Computed values

In/La co-substituted wurtzite AlN with cation-site fractions of 12.5% In and 12.5% La, no applied stress, one SQS realization with cell contents Al₃₆In₆La₆N₄₈ by HSE06 → static dielectric constant in the c-plane, strain-clamped 10.62, ε_∥(0) for E ∥ c at fixed strain 12.83
amorphous Ga2O3, Ga atom (neighbours O at 1.87, 2.01, 2.04 and 2.05 Å; H at 1.52 Å; nearest metal Ga at 3.10 Å; 1.52 Å from the defect) at an O vacancy holding two H (charge 0; as two H on metals; the missing O was bonded to 3 Ga; nearest metals Ga at 1.8 Å, Ga at 1.8 Å, Ga at 2.5 Å, Ga at 3.1 Å and Ga at 3.5 Å) by r²SCAN (remark: not checked against measurements; a learned potential made the glass; with the core hole its sign may differ) → Ga 1s BE shift (initial state only) vs. mean Ga BE of the defect-free film -0.29 eV, defect-induced initial-state shift in the Ga 1s binding energy of the same atom -0.49 eV